First-principles data

Al2InN3 (space group #36), conduction electrons | PBEsol on HSE06 bands | phonon cutoff energy: 105 meV
Zr4HfC5 (space group #139) | PBEsol + spin-orbit coupling | phonon cutoff energy: 83 meV